According to r²SCAN, tetragonal AlAuTa2 in I4/mmm has a lattice constant a of 3.911 Å, a lattice constant c of 8.761 Å, a density of 14.52 g/cm³, a mean distance to the nearest neighbour of 2.765 Å and a shortest distance between two atoms of 2.765 Å.
According to r²SCAN+SOC, the (100) surface plane of tetragonal RhPtLaGe2 in P4/nmm (6.4 Å thick layer) has a surface energy of 1.4 J/m2.
According to r²SCAN, a Se atom occupying an O lattice site (SeO) (site 1 of 2) in hexagonal TiBaO3 (substituted fraction x = 1/18) has a lattice constant a of 5.807 Å, a lattice constant c of 14.33 Å, a mean distance from the doped site to its 2 nearest neighbours of 2.627 Å and a change in volume per atom of 5.595 %.
At the HSE06 level, the (101) surface plane of tetragonal Au2Pd3Pt in P4/mmm (13.6 Å thick layer) shows a calculated band gap of 0.0 eV.
At the HSE06 level, a neutral Ge-on-Si antisite in Ti2SiGe3 in C222 (36-atom cell) shows a density of states within about 0.4 eV of the Fermi level of 0.296 states/eV per atom.
At the PET-OMAD-S+D3(BJ) (machine-learned potential) level, orthorhombic AlInS2Se in Cmc21 shows a volume of 22 Å³/atom.
According to PET-OMAD-S (machine-learned potential), tetragonal Al4ZnAg3Sr2 in P-4m2 has a formation energy of -0.3 eV/atom.
At the PBE0-1/3 level, a Sn atom occupying a Ti lattice site (SnTi) (site 1 of 2) in monoclinic Ti2La2SiO9 in C2/m (substituted fraction x = 1/4) shows a calculated widest gap near the Fermi level of 6.324 eV and a calculated gap between filled and empty levels of 6.324 eV.
According to PET-MAD-S 1.6 (machine-learned potential), TiNb3Mo5 in Imm2 has a shear modulus (Hill average) of 58.33 GPa, a Young's modulus (Hill average) of 155.2 GPa, a highest zone-centre vibration of the computed cell of 246.2 cm⁻¹, an energy of mixing from Nb4Mo5 and Ti4Mo5 in the I4/mmm structure of -7.843 meV/atom, a Poisson's ratio (Hill average) of 0.330 and a longitudinal speed of sound in a polycrystal of 5.064 km/s.
According to HSE06, the (11-20) surface plane of rhombohedral ordered Cd0.2Zn0.8S0.4Te0.6 in R3m (6.2 Å thick layer) has a calculated smallest direct gap of 2.645 eV.
According to r²SCAN, MgIn2 in C2/c has a shortest distance between two atoms of 3.103 Å.
According to r²SCAN+rVV10, a neutral Ti antisite on the Co site (TiCo) in hexagonal Al3Co2Ti3 in P-62m (24-atom supercell) has a density of states within about 0.4 eV of the Fermi level of 0.743 states/eV per atom.